crystal, symmetry, case, method, remark, result, measured
ZrSnTe₄, No. 10, "point defect Sn_Te× (next to 2 Sn and 1 Zr), 24-atom cell, from the pure elements", PBE+D3(BJ), -, defect formation enthalpy ΔHf 0.29 eV, -
Zr₈C₇N, No. 225, -, PET-OMAD-S (machine-learned potential), -, volume 12.6 Å³/atom, -
HfMoCN, No. 156, "(11-20) face, 5.9 Å film", MACE-MPA-0 (machine-learned potential), -, E_surf 2.04 J/m2, -
In₃GaN₃As, No. 156, "(11-20) face, 8.9 Å film", DFT (PBEsol), -, ⟨dNN⟩ 2.128 Å; slab thickness between the outermost nuclei 8.700 Å; minimum atomic pair distance r_min 1.889 Å, -
4H-SnS₂, No. 186, "sheet, 1 layer", r²SCAN+D3(BJ), -, ionization potential (IP) 7.08 eV, SnS2 (P-3m1): ionisation energy = 6.54 eV
YLuSc₂O₆, No. 146, -, DFT (PBEsol), -, ΔHf -3.56 eV per atom, -
CdMnS₂, No. 160, "(11-20) face, 8.2 Å film", DFT (PBEsol), not the ground state, ionization potential (IP) 4.85 eV, -
GaS, No. 166, "sheet, 1 layer", PBEsol+D3(BJ), -, CBM depth below vacuum 3.65 eV, -
Ni₃S₂, -, "(10-11) film, about 8 Å thick, with V for the outermost Ni", DFT (PBEsol), -, net magnetization 0.36 μB/atom, -
Cs₂Na₂TeS, No. 99, "point defect Sb_S, 1 in 4", DFT (PBE), -, substitution energy 2.47 eV, -
Pt₂Al₃, No. 164, "point defect V_Al× (6-fold site), 30-atom cell, Al-rich", r2SCAN meta-GGA, -, defect formation enthalpy ΔHf 2.44 eV, -
MgHg₂Te₃, No. 119, -, SevenNet-l3i5 (machine-learned potential), -, elastic constant C44 17.10 GPa; VRH Poisson's ratio 0.344; polycrystalline longitudinal sound velocity 2.844 km s⁻¹; transverse elastic wave velocity in the polycrystal 1.387 km s⁻¹; elastic-constant Debye temperature TD 140.0 K, -
GaAlB2N4, P3m1, "(11-20) surface, 7.2 Å film", DFT (PBE), -, CBM depth below vacuum 2.90 eV, -
Mg2HfTiO6, R3m, -, DFT (PBE), -, volume 13.1 Å³/atom, -
PdPt, No. 129, "(100) face, 4.1 Å film", DFT (PBE), doubtful: it includes the strain energy of another functional's geometry, E_surf 1.80 J/m2, -
rock-salt TiN, -, "(110) face, 4.5 Å film", DFT (PBEsol), -, E_surf 3.15 J/m2, -